Simulation summary

1. Hf₂TiC₃ (No. 62): r²SCAN electric field gradient Vzz at Ti 1.15 ×10²¹ V/m², asymmetry parameter of the electric field gradient at Ti 0.40, modulus of the titanium nuclear quadrupole coupling e²Qq/h 6.89 MHz, frequency of the uppermost Ti NQR line 1.45 MHz
2. HfRuAl₅ (No. 123): r²SCAN bulk modulus B 125 GPa